Compound & Case & Functional & ∠(H–Nb–N)_max [degrees] \\
\hline
gaseous Nb(NtBu)H3⁻ & doublet, anion of: (tert-butylimido)trihydridoniobium & ωB97X-D3(BJ) & 116 \\